* rhombohedral Sb (R-3m), -2% biaxial strain in the (0001) plane: LDA energy relative to the unstrained structure 7.387 meV per atom, mean in-plane normal stress in the tension-positive convention -1.730 GPa
* Sn2GeTe3 (P-3m1), +2.4% uniaxial strain along [1-100], other dimensions held: GGA-PBE energy relative to the unstrained structure 4.394 meV per atom, axial stress under uniaxial loading (tensile positive) 1.810 GPa
* Cd2ZnS3 (C2), +2% biaxial strain parallel to (001), zero out-of-plane strain: GGA-PBEsol (remark: doubtful) energy relative to the unstrained structure 7.499 meV per atom
* SrGaGeH (P3m1), biaxially strained by +2% in the (10-10) plane: PET-OMat-S+D3(BJ) (machine-learned potential) energy relative to the unstrained structure 4.943 meV per atom, mean in-plane normal stress in the tension-positive convention 2.016 GPa
* ZrPdSn (F-43m), biaxially strained by +0.75% in the (111) plane: GGA-PBE energy relative to the unstrained structure 1.658 meV per atom, mean in-plane normal stress in the tension-positive convention 1.614 GPa
* HgCdS2 (P6_3mc), under +0.75% shear between [0001] and [11-20]: LDA energy relative to the unstrained structure 0.057 meV per atom, shearing stress 0.101 GPa
* WSe2, sheet, +1.5% uniaxial strain in its plane, at right angles to a shortest lattice vector: GFN1-xTB (tight binding) energy relative to the unstrained structure 2.823 meV per atom, in-plane uniaxial stress (+ tensile, − compressive) 1.854 N/m
* LiSbSe2, sheet, -1% biaxial strain in its plane: MACE-MPA-0+D3(BJ) (machine-learned potential) energy relative to the unstrained structure 1.543 meV per atom, mean in-plane 2D stress (positive = tensile) -1.237 N/m
* high quartz (silica), +1.5% biaxial strain parallel to (0001), zero out-of-plane strain: non-SCC DFTB (tight binding) energy relative to the unstrained structure 5.485 meV per atom, mean in-plane normal stress in the tension-positive convention 4.405 GPa
* Sn4S3Se (Cmmm), +2.25% biaxial strain in the (001) plane: MACE-MPA-0 (machine-learned potential) energy relative to the unstrained structure 6.444 meV per atom, mean in-plane normal stress in the tension-positive convention 1.770 GPa
* Nb2WCrN4 (Amm2), biaxially strained by -1% in the (001) plane: PET-OMat-S (machine-learned potential) energy relative to the unstrained structure 4.273 meV per atom, mean in-plane normal stress in the tension-positive convention -6.867 GPa
* Mg2GeSiN4 (Pc), uniaxial strain ε = +1.5% along [001]: GGA-PBE energy relative to the unstrained structure 1.746 meV per atom, axial stress under uniaxial loading (tensile positive) 3.376 GPa
* CuMnSb (I-4m2), biaxially strained by +1.5% in the (110) plane: MACE-MPA-0 (machine-learned potential) energy relative to the unstrained structure 2.315 meV per atom, mean in-plane normal stress in the tension-positive convention 1.291 GPa
* Hg2Zn2SeSTe2 (P3m1), [0001] axis strained by +3%, remaining dimensions unchanged: Stillinger-Weber (force field) energy relative to the unstrained structure 7.273 meV per atom, axial stress under uniaxial loading (tensile positive) 2.793 GPa
* Na2AgI3 (P-3m1), biaxially strained by +1.6% in the (0001) plane: GGA-PBEsol energy relative to the unstrained structure 1.581 meV per atom, mean in-plane normal stress in the tension-positive convention 0.549 GPa
* MgZn2O3 (P3m1), biaxially strained by +1.5% in the (0001) plane: SevenNet-l3i5 (machine-learned potential) energy relative to the unstrained structure 3.322 meV per atom, mean in-plane normal stress in the tension-positive convention 2.821 GPa